Computed values

According to HSE06+BSE, SiHBr3 (P6_3, No. 173) has a lowest direct exciton binding energy of 2.136 eV, an energy of the first bright exciton of 4.165 eV and a refractive index at λ = 589 nm from the Bethe–Salpeter equation of 1.857.
At the HSE06+BSE level, CaZrSiGeO7 (P1) (-0.8% biaxial strain in the (001) plane) shows a lowest direct exciton binding energy of 1.017 eV, an energy of the first bright exciton of 5.521 eV and a refractive index at λ = 589 nm from the Bethe–Salpeter equation of 1.914.
According to G0W0+BSE, LiAgCrO4 (I-4, No. 82) (+2.4% uniaxial strain along [001]) has a lowest direct exciton binding energy of 1.469 eV, an energy of the first bright exciton of 3.300 eV, an onset of the high-absorption region (α ≥ 10/μm) of 3.404 eV, a reflectivity at 589 nm of 10.07 % and a n(589 nm) of 1.930.
According to HSE06+BSE, SiCl3 (R-3, No. 148) (+0.75% shear strain between [1-100] and [11-20]) has a lowest direct exciton binding energy of 2.075 eV, an energy of the first bright exciton of 4.446 eV and a refractive index at λ = 589 nm from the Bethe–Salpeter equation of 1.755.
According to HSE06+BSE, CaTiSiGeO7 (P1, No. 1) (on the lattice of CaZrSiGeO7) has a lowest direct exciton binding energy of 1.227 eV, an energy of the first bright exciton of 3.353 eV and a refractive index at λ = 589 nm from the Bethe–Salpeter equation of 2.057.
According to HSE06+BSE, strontium molybdate(VI) (I4_1/a, No. 88) (at 16 GPa) has a lowest direct exciton binding energy of 1.592 eV, an energy of the first bright exciton of 3.920 eV and a refractive index at λ = 589 nm from the Bethe–Salpeter equation of 2.068. Experimentally, SrMoO4 (I41/a) at ambient pressure has a refractive index of 1.91 (at 589 nm).
According to HSE06+BSE, Na2HI (P4/mmm, No. 123) has a lowest direct exciton binding energy of 0.561 eV, an energy of the first bright exciton of 3.369 eV, an onset of the high-absorption region (α ≥ 10/μm) of 3.179 eV, a reflectivity at 589 nm of 14.04 % and a n(589 nm) of 2.198.
At the HSE06+BSE level, Cd2SbPO6 (Cmcm, No. 63) shows a lowest direct exciton binding energy of 0.887 eV and a refractive index at λ = 589 nm from the Bethe–Salpeter equation of 1.972.